DFT results

At the LAK on r²SCAN geometries level, an O atom (neighbours Ga at 1.86 Å (which has 4 O), In at 2.04 Å (5 O), In at 2.12 Å (4 O); 2.6 Å from the defect) at an O vacancy holding one H (charge 0; as H on metal; the missing O was bonded to 2 In and 1 Ga; nearest metals Ga at 1.7 Å, In at 2.7 Å, Zn at 3.3 Å, Ga at 3.3 Å and In at 3.4 Å) in amorphous InGaZnO₄ with a low mass density of 4.75 g cm⁻³ (remark: not checked against measurements; a learned potential made the glass) shows a Fermi contact coupling A_iso of ¹⁷O of -51.7 MHz, a smallest-magnitude principal value of the ¹⁷O hyperfine tensor of -41.8 MHz, a ¹⁷O hyperfine principal value (intermediate in magnitude) of -42.3 MHz and an oxygen-17 principal hyperfine parameter A of largest magnitude of -71.2 MHz.